* CdFeIr$_{2}$ in Fm-3m, cubic: HSE06 density of states N(E) averaged over approximately E$_{F}$ ± 0.2 eV 0.257 states/eV per atom, degree of spin polarisation around E$_{F}$ 12.19 %, maximum local spin moment 3.606 Bohr magnetons
* Fe$_{2}$AsO in Imma, orthorhombic: PBEsol density of states N(E) averaged over approximately E$_{F}$ ± 0.2 eV 0.922 states/eV per atom, maximum local spin moment 2.371 Bohr magnetons
* InTaNi$_{2}$ in P4/mmm, tetragonal: mBEEF density of states N(E) averaged over approximately E$_{F}$ ± 0.2 eV 0.551 states/eV per atom, average band velocity magnitude at E$_{F}$ 3.978 10⁵ m/s
* ZnGa6Al in P4/mmm, at 10 GPa: MS2 density of states N(E) averaged over approximately E$_{F}$ ± 0.2 eV 0.371 states/eV per atom